Simulation summary

Compound	Space group	Method	Remark	Energy of mixing ΔE_mix (reference states: AgHgPS₄ and AgHgPSe₄, both in space group Pc) [meV/atom]
Ag2Hg2P2Se5S3	P1	B3PW91	doubtful: it includes the strain energy of another functional's geometry	2.588